- F at the coincidence interface of Ir(111) with Ta-terminated WC-type TaN(0001), one solute atom per 1.02 nm², matched at 16:13 surface cells, rotated by 13.9°, TaN strained by 2.7% and 2.7%: DFT-r2SCAN (remark: not checked against measurements; an idealized interface, with no sites tried inside the TaN; the host has moments that may be an artifact; the conductor would break within itself first) free-surface segregation energy from a substitutional site in bulk Ir (negative if bound) (solute on the Ir fracture surface) -4.35 eV
- Cu at the Ir Σ3 (112)[1-10] symmetric tilt GB (fcc), solute coverage of one atom per 0.72 nm²: DFT-r2SCAN (remark: not checked against measurements) free-surface segregation energy from a substitutional site in bulk Ir (negative if bound) (solute at its most stable site on either fracture surface) -0.89 eV
- Cl at the coincidence interface of Ir(111) with N-terminated TiN(111), one solute atom per 1.02 nm², matched at 16:13 surface cells, rotated by 13.9°, TiN strained by 0.8% and 0.8%: DFT-r2SCAN (remark: not checked against measurements; an idealized interface, with no sites tried inside the TiN) free-surface segregation energy from a substitutional site in bulk Ir (negative if bound) (solute on the Ir fracture surface) -6.48 eV
- Th at the coincidence-site interface formed by joining Ir(111) to Ti(0001), one impurity atom per 1.02 nm², near-coincidence match of 16:13 surface cells, in-plane rotation 13.9°, misfit accommodated by straining the titanium 2.7% and 2.7%: DFT-r2SCAN (remark: not checked against measurements; an idealized interface, with no sites tried inside the Ti; the interface's composition is only metastable; a lower structure may exist; the conductor would break within itself first) free-surface segregation energy from a substitutional site in bulk Ir (negative if bound) (solute on the Ti fracture surface) -0.38 eV
- S at the coincidence interface of Ir(111) with bcc Ta(110), one solute atom per 0.77 nm², matched at 6:5 surface cells, rotated by 19.5°, Ta strained by 0.8% and -1.3%: DFT-r2SCAN (remark: not checked against measurements; an idealized interface, with no sites tried inside the Ta; the conductor would break within itself first) free-surface segregation energy from a substitutional site in bulk Ir (negative if bound) (solute on the Ta fracture surface) -6.26 eV
- Cl at the Ir(111)/β-Si3N4(0001) coincidence interface, A = 1.60 nm² per solute, coincidence lattice of 25:3 surface meshes, azimuthal rotation 30°, Si3N4 strained by 3.2% and 3.2%: DFT-r2SCAN (remark: not checked against measurements; an idealized interface, with no sites tried inside the Si3N4; may not be fully relaxed; includes a transfer of charge that parted faces wouldn't have) free-surface segregation energy from a substitutional site in bulk Ir (negative if bound) (solute on the Si3N4 fracture surface) -6.56 eV